{"compound": "CH4 adsorbed on Al-terminated γ-TiAl(110) precovered with 4.4 Al(CH3) per nm²", "system": "lateral cell area: 1.37 nm²", "method": "RPBE//rev-vdW-DF2", "remark": "the same calculation in rev-vdW-DF2 missed its lab check on clean surfaces", "binding energy to the surface (negative if bound) [eV]": 0.18, "adsorption energy penalty vs. the clean surface (positive = weaker binding) [eV]": 0.14}
{"compound": "IrSi", "space_group": "Pnma, #62", "system": "vacancy-mediated tantalum diffusion, substitutional on the Ir site, paired with an Ir vacancy, b < a < c setting, chemical potentials limited by the elemental phases or spontaneous vacancy formation, competing compounds neglected", "method": "RPBE on r²SCAN geometries", "remark": "the same calculation in r2SCAN missed its lab check; an upper bound; diffusion in real samples may be far faster", "activation energy for diffusion including vacancy formation in the iridium-rich limit [eV]": 4.47, "activation energy for diffusion including vacancy formation in the silicon-rich limit [eV]": 3.14}
{"compound": "cyclo[CCCH2CHCCHCHCH] adsorbed on Rh(100)", "method": "RPBE//rev-vdW-DF2", "remark": "the same calculation in rev-vdW-DF2 missed its lab check", "reaction energy of formation from gaseous CH₄ and gaseous H₂ [eV]": 10.46}
{"compound": "amorphous Al3O3N", "system": "reaction Al-O + HBr → Al-Br + H-O of one molecule with one Al-O bond, at one 1.95 Å bond picked for a low transition state, with the attacked Al bonded to 4 O and 1 N, and the leaving O to 3 Al at angles of 109° and 138° to the bond", "method": "r²SCAN+rVV10", "remark": "a learned potential made the glass; other bonds change too; the molecule falls apart with no barrier", "zero-point energy correction to the reaction energy (relative to the free gas and the empty glass) [eV]": 0.17}
{"compound": "HfO₄Zr", "space_group": "Pc, #7", "system": "defect pair of gallium at the hafnium position and titanium at the hafnium position, polar orthorhombic phase, Hf and Zr in alternate (001) planes, charge 0, spin 1/2, about C1 symmetry, nucleus: O with 1 Hf at 2.10 Å, 1 O at 2.17 Å, 1 Ti at 2.17 Å and 1 Zr at 2.22 Å, 2.17 Å from the atom with the most spin", "method": "hybrid DFT (HSE06)", "remark": "a lower, rearranged state exists", "smallest-magnitude principal value of the ¹⁷O hyperfine tensor [MHz]": -0.24, "oxygen-17 hyperfine interaction tensor eigenvalue with the middle absolute value [MHz]": 2.01, "¹⁷O HFC principal value Aii (greatest in magnitude) [MHz]": -226, "core contribution to the ¹⁷O Fermi contact term [MHz]": 65.4}
{"compound": "amorphous Si3N4 with 4.3 NH2 and 4.3 NH per nm²", "system": "C atom (in a molecule with no bond to the surface; bonded to 3 H and C; one of 2 alike) of intact adsorbed Ru(EtCp)2, coverage 0.86 per nm²", "method": "r²SCAN ΔSCF on r²SCAN+rVV10 geometries", "remark": "its lab check passed, but had no case like this; one small patch, and a learned potential made the glass; the surface is metastable, as it has a lower form", "EB(C 1s) (adsorbate-free surface E_vac = 0, calibrated to one experimental line) [eV]": 289.14}
{"compound": "OH-terminated α-Al₂O₃(0001) with a bridging-OH coverage of 15.3 per nm²", "system": "reaction O-H* + VOCl3 → O-VOCl2* + HCl (first ligand exchange), lateral cell area of 1.37 nm²", "method": "RPBE//r²SCAN+rVV10", "remark": "r2SCAN+rVV10 missed its lab check on barriers; a higher saddle may lie on the way; the path ends above the lowest product, and the step's own rise may be far lower; the saddle covers only a later part of the step", "ΔE‡_overall, largest rise from any state to a subsequent one, desorption step included [eV]": 0.62}
{"compound": "hydroxylated rutile SnO2(110), with 4.7 terminal OH and 4.7 bridging OH per nm²", "system": "reaction OH* + N2H4 → NHNH2* + H2O (surface group's replacement), 1.29 nm² cell", "method": "RPBE//r²SCAN+rVV10", "remark": "not checked against measurements; other bonds change too; sensitive to the slab's thickness", "net reaction energy including product desorption, from separated reactants to separated products [eV]": -0.10, "product desorption energy [eV]": -0.44}
{"compound": "cubic BN (F-43m) with Ge on 3.12% of the N sites (2.7×10²¹ cm⁻³)", "system": "periodic array of neutral dopants, at the undoped r2SCAN lattice, site symmetry 3m, no spin-orbit coupling", "method": "TASK on r²SCAN geometries", "remark": "not checked against measurements; another form is close in energy, and other methods may prefer it", "calculated mean energy of the lowest minority-spin Ge p level in the gap (above the valence band edge) [eV]": 2.15, "calculated bottom of the lowest minority-spin Ge p level in the gap (above the valence band edge) [eV]": 1.89, "calculated top of the lowest minority-spin Ge p level in the gap (above the valence band edge) [eV]": 2.41, "filling of the lowest minority-spin Ge p level in the gap [%]": 100, "share on Ge of the lowest minority-spin Ge p level in the gap [%]": 35}
{"compound": "zinc-blende GaSb", "system": "sulfur at the antimony position, charge +1, atom: Ga with 1 S at 2.54 Å and 3 Sb at 2.67 Å, 2.5 Å from the defect", "method": "HSE06 ΔSCF on r²SCAN geometries", "remark": "such values missed their lab check, which had only other elements; one k-point can split like atoms by about 0.3 eV", "Ga 2p core-level binding energy shift from the defect-free crystal [eV]": 0.63}
{"compound": "otherwise clean InN(101̄0) surface", "system": "reaction C2H5* → H* + C2H4(g) (β-hydride elimination; the group's β H atom goes to a surface N atom that is three or more bonds from its site) at two bonded surface atoms (In-C2H5 and N-H), lateral cell area of 1.61 nm²", "method": "r²SCAN+rVV10", "remark": "not checked against measurements", "E_act [eV]": 1.16, "ΔE‡_rev (adsorbed products) [eV]": 1.07}
{"compound": "clean Si(001)-(2×1) under −1.5% biaxial strain", "system": "neutral Ga atom on Si's site, lateral cell area of 2.29 nm²", "method": "HSE06-D3(BJ)//r²SCAN+rVV10", "remark": "r2SCAN+rVV10 missed its lab check; includes a rearrangement of the surface; its electronic state is in doubt; may include the trapping of the dopant's carrier", "E(layer 2) − E(layer 9) [eV]": -0.71}
{"compound": "one Zn atom on free-standing monolayer 1H-MoTe2 with two Te vacancies, one in each face and as close as they can be", "method": "RPBE on r²SCAN+rVV10 geometries", "remark": "not checked against measurements; the path didn't fully converge; may not be converged; a trap on the path costs more to leave; assumes that the spin changes freely; leaving the opening costs more", "energy barrier for passing through the monolayer from the landing site [eV]": 0.66}
{"compound": "unsupported 6-cation-layer HfO₂ (1̄11) slab cleaved from the monoclinic P21/c phase", "system": "with 2 H2O taken up on each face, doped with 2 N for O and 1 O vacancy per 44 Å² cell, dopants in the middle layers", "method": "r²SCAN on r²SCAN+rVV10 geometries", "remark": "not checked against measurements; sensitive to the arrangement of H", "absolute change in vacuum-level offset upon doping [eV]": 0.31}
{"compound": "In-Ga-O in the amorphous phase (In:Ga at. ratio 1:5)", "system": "Ga atom (bonded to 5 O; 3.93 Å from the defect) at an O vacancy holding one H (charge +1; as H on metal; the missing O was bonded to 1 In and 2 Ga; nearest metals Ga at 1.7 Å, In at 2.2 Å, Ga at 2.8 Å, Ga at 3.0 Å and Ga at 3.3 Å)", "method": "DFT (r2SCAN)", "remark": "not checked against measurements; a learned potential made the glass; includes a lasting rearrangement of the glass; without the cell's charged background, about 0.2 eV higher per unit of positive charge; with the core hole its sign may differ", "initial-state contribution to the Ga 1s binding energy shift from the average over Ga atoms in the defect-free film [eV]": -0.24, "change in the atom's initial-state Ga 1s binding energy on introducing the defect [eV]": 0.08}
{"compound": "amorphous Ga-Zn oxide (Ga:Zn = 5:1)", "system": "O atom (bonded to 2 Ga and 1 Zn; 3.08 Å from the defect) at interstitial H (charge -1; as a hydroxyl; nearest metals Ga at 2.3 Å, Ga at 2.4 Å, Ga at 2.6 Å, Ga at 2.7 Å and Zn at 3.1 Å)", "method": "DFT (r2SCAN)", "remark": "such values missed their lab check; a learned potential made the glass; metals trap two of the electrons", "C_Q(¹⁷O) [MHz]": 5.22, "EFG asymmetry parameter η": 0.88}